First-principles data

FeNbSe4 [P-6m2], -1.2% isotropic strain within the (0001) plane by rev-vdW-DF2 -> εzz (z normal to the (0001) plane) 0.655 %
B2 CaCd [Pm-3m] by RPBE -> atomic volume 30 A^3/atom